Calculated properties

r2SCAN gives YCoPdSi2 in I-4m2 a log moment slope with log volume of 1.45 and a hydrostatic bulk modulus of 136 GPa.
r2SCAN gives tetragonal Pd2NiCo in P4/mmm a magnetisation of 0.80 T and a spin polarisation at Fermi level of -75 %.